First-principles data

| formula | space group | case | method | remark | result |
|---|---|---|---|---|---|
| W₂S₃Se | P6̄m2 | P6̄m2 ordering, 15% unlike pairs | rev-vdW-DF2 | - | energy relative to the P3m1 order 1.761 meV/atom |
| GaScN₂ | R3̄m | - | DFT-PBEsol | - | energy relative to the P3m1 order 6.644 meV/atom |
| InAlN2 | Cm | Cm order with 54% unlike pairs | DFT-PBEsol | - | energy relative to the P3m1 order -33.49 meV/atom |
| Hf₅S₂Se₈ | P3̄m1 | P3̄m1 ordering, 20% unlike pairs | PET-MAD-S 1.6+D3(BJ) (machine-learned potential) | - | energy relative to the P3m1 order 0.165 meV/atom |
| TiNbCrN₃ | P3̄m1 | P3̄m1 ordering, 0% unlike pairs | DFT-r2SCAN | doubtful: it includes the strain energy of another functional's geometry | energy relative to the P3m1 order 10.34 meV/atom |
| Ga5Al3N8 | Cm | Cm order with 50% unlike pairs | DFT-PBE | - | energy relative to the P3m1 order -1.693 meV/atom |
| HfTaNbC₃ | P3̄m1 | P3̄m1 ordering, 0% unlike pairs | optB88-vdW | doubtful: it includes the strain energy of another functional's geometry | energy relative to the P3m1 order 11.01 meV/atom |
| Sn2SSe3 | P-3m1 | P-3m1 order with 25% unlike pairs | PBE+D3(BJ) | - | energy relative to the P3m1 order 0.210 meV/atom |
| Mo₂Cr₂CN₃ | P6̄m2 | P6̄m2 ordering, 20% unlike pairs | DFT-r2SCAN | doubtful: it includes the strain energy of another functional's geometry | energy relative to the P3m1 order -0.156 meV/atom |
| Ga₄Te₃Se | P3̄m1 | P3̄m1 ordering, 0% unlike pairs | PET-MAD-S 1.6+D3(BJ) (machine-learned potential) | - | energy relative to the P3m1 order 0.884 meV/atom |
| TaNbVN3 | P-6m2 | P-6m2 order with 14% unlike pairs | DFT-PBEsol | doubtful: it includes the strain energy of another functional's geometry | energy relative to the P3m1 order -0.327 meV/atom |
| HfSeTe | C2/m | Cm ordering, 58% unlike pairs | PET-MAD-S 1.6 (machine-learned potential) | doubtful: it includes the strain energy of another functional's geometry | energy relative to the P3m1 order -4.169 meV/atom |
| Hf5S6Se4 | P-3m1 | P-3m1 order with 40% unlike pairs | PBE+D3(BJ) | - | energy relative to the P3m1 order -2.098 meV/atom |
| TaWMoP₃ | P6̄m2 | P6̄m2 ordering, 14% unlike pairs | DFT-PBE | doubtful: it includes the strain energy of another functional's geometry | energy relative to the P3m1 order -0.984 meV/atom |
| Zn₂SeTe | Pmc2₁ | Pm ordering, 67% unlike pairs | PBE+U | doubtful: it includes the strain energy of another functional's geometry | energy relative to the P3m1 order -11.91 meV/atom |
| In₄Se₃S | P6̄m2 | - | rev-vdW-DF2 | - | energy relative to the P3m1 order 0.064 meV/atom |
| Pt₃Se₄Te₂ | P3̄m1 | P3̄m1 ordering, 67% unlike pairs | DFT-PBE | doubtful: it includes the strain energy of another functional's geometry | energy relative to the P3m1 order 2.245 meV/atom |
| Zr2SSe3 | P-3m1 | P-3m1 order with 25% unlike pairs | DFT (LDA) | doubtful: it includes the strain energy of another functional's geometry | energy relative to the P3m1 order 0.103 meV/atom |
| Au₃In₄Sn₂ | P3̄m1 | P3̄m1 ordering, 33% unlike pairs | DFT-PBE | doubtful: it includes the strain energy of another functional's geometry | energy relative to the P3m1 order 4.130 meV/atom |
| Cd₂Zn₂Se₂TeS | P31m | - | DFT-PBEsol | - | energy relative to the P3m1 order -13.19 meV/atom; hole mass (harmonic mean over directions) 0.244 m_e |
| Al₄SeS₃ | P3̄m1 | P3̄m1 ordering, 0% unlike pairs | PET-OMat-S+D3(BJ) (machine-learned potential) | - | energy relative to the P3m1 order -0.019 meV/atom |
| CdZnO₂ | P1 | - | DFT-PBEsol | - | energy relative to the P3m1 order -21.64 meV/atom |
| Ti₂SSe₃ | P3̄m1 | P3̄m1 ordering, 12% unlike pairs | r2SCAN+rVV10 | doubtful: it includes the strain energy of another functional's geometry | energy relative to the P3m1 order -0.286 meV/atom |
| Mo₂SSe₃ | P6̄m2 | - | PBE+D3(BJ) | - | energy relative to the P3m1 order 2.652 meV/atom |
| ScAlN2 | Pmn21 | Pm order with 50% unlike pairs | AM05 | doubtful: it includes the strain energy of another functional's geometry | energy relative to the P3m1 order -49.77 meV/atom |
| InGaP₂ | Cm | - | DFT-PBE | - | energy relative to the P3m1 order -8.354 meV/atom |
| ZrNbN₂ | R3̄m | - | DFT-r2SCAN | doubtful | energy relative to the P3m1 order -13.18 meV/atom |
| W₂SSe₃ | P3̄m1 | P3̄m1 ordering, 20% unlike pairs | PBE0 | doubtful: it includes the strain energy of another functional's geometry | energy relative to the P3m1 order 0.733 meV/atom |
| NbSSe | P6̄m2 | P6̄m2 ordering, 35% unlike pairs | DFT (LDA) | doubtful: it includes the strain energy of another functional's geometry | energy relative to the P3m1 order 0.291 meV/atom |
| ZrTiVN₃ | P3̄m1 | P3̄m1 ordering, 33% unlike pairs | optB88-vdW | doubtful: it includes the strain energy of another functional's geometry | energy relative to the P3m1 order 0.816 meV/atom |
| MoSSe | P6₃mc | - | SCAN | doubtful: it includes the strain energy of another functional's geometry | energy relative to the P3m1 order -4.019 meV/atom |
| ZrMoN₂ | P3̄m1 | P3̄m1 ordering, 8% unlike pairs | DFT (LDA) | doubtful: it includes the strain energy of another functional's geometry | energy relative to the P3m1 order 19.23 meV/atom |